PBEsol on HSE06 geometries run on wurtzite aluminum nitride (#186), Pd substitutional on Al, charge +1, spin 1, about C3v symmetry finished: net spin on all the Al atoms = 0.11 electrons, net spin on all the N atoms = 1.14 electrons, net spin on all the Pd atoms = 0.76 electrons
PBEsol on HSE06 geometries run on alpha-alumina, Ga–O complex (Ga_Al–O_i), charge -1, spin 1/2, about C1 symmetry (remark: this charge is never the stable one) finished: net spin on all the Al atoms = -0.01 electrons, net spin on all the Ga atoms = 0.01 electrons, net spin on all the O atoms = 1.00 electrons